BaCaRhIn₂ (P4/mmm, no. 123) by r2SCAN meta-GGA => unscreened Drude plasma energy 2.79 eV, ħω of the lowest plasmon 10.58 eV, solar absorptivity of the opaque material 53 %, daylight transmission at 10 nm thickness 28 %, hyperbolic bandwidth 0.00 eV, mean interband ε″ (800–2500 nm) 16